We ran PET-OMAD-S (machine-learned potential) on Pt (platinum) and found that its G_VRH is 39.35 GPa, its Young's modulus E in the Hill approximation is 112.5 GPa, its elastic tensor component C11 is 296.7 GPa, its elastic tensor component C12 is 247.0 GPa and its elastic tensor component C44 is 53.58 GPa. When Pt (Fm-3m) is measured, the shear modulus is 60.8 GPa (293 K), the Young's modulus is 167 GPa (thin rod), the C11 is 347 GPa (fcc), the C12 is 251 GPa (fcc) and the C44 is 76.5 GPa (fcc).